## InTaS2 (P6_3/mmc, No. 194)
DFT-r2SCAN results
V/N: 20.9 Å³/atom

## NiRh3Ge4 (Pm)
DFT-r2SCAN results
V/N: 14.8 Å³/atom

## V2CrSi6 (C222, No. 21)
DFT-r2SCAN results
V/N: 12.3 Å³/atom

## SrCa2AuN (P4/mmm, No. 123)
DFT-r2SCAN results
V/N: 23.9 Å³/atom